DFT results

DFT (PBE) gives a (100)-oriented surface of Sr4PdPb in Pmn2_1 (8.0 Å thick film) an E_vac − EF of 1.45 eV.